DFT results

| Formula | Symmetry | Case | Functional | Remark | Result |
|---|---|---|---|---|---|
| Cs2LaV2O7 | No. 2 | - | r2SCAN | - | maximum atom-resolved spin moment 0.930 μ_B |
| zirconium disulfide | - | atomically thin sheet, both in-plane lattice constants changed by +1.5% | PET-OMat-S+D3(BJ) (machine-learned potential) | without LO-TO splitting | maximum zone-center phonon frequency (no LO-TO splitting) 344 cm^-1 |